Calculated properties

formula	symmetry	theory	result
tetragonal Sc4SnTe3	I4/mmm, tetragonal	r2SCAN+rVV10	free-carrier plasma frequency 3.78 eV; rms band velocity at the Fermi level 5.22 ×10⁵ m/s; interconnect figure of merit ρλ 18.7 ×10⁻¹⁶ Ω m²; plasma frequency along the direction where it is lowest 3.37 eV; Drude plasma energy (maximum over directions) 3.96 eV; ρ × λ (best axis) 17.4 ×10⁻¹⁶ Ω m²
monoclinic Na9GdGe4S12	C2, monoclinic	DFT (r2SCAN)	depth of the opposite-spin VBM below the overall VBM 0.00 eV; fully spin-polarised energy range at the bottom of the conduction band 0.06 eV
monoclinic ordered In0.3Ga0.7	C2/m, monoclinic	DFT (r2SCAN)	bandwidth of hyperbolic dispersion 0.00 eV; mean interband ε″ (800–2500 nm) 104
trigonal WFeP8	P-31c, trigonal	DFT (r2SCAN)	wavelength of the reflectance dip 520 nm; reflectance R(λ_dip) 45 %